Simulation summary

Na2(NH3)H2 (Cm) by r2SCAN+rVV10 → step in the vacuum level across a free layer 1.67 eV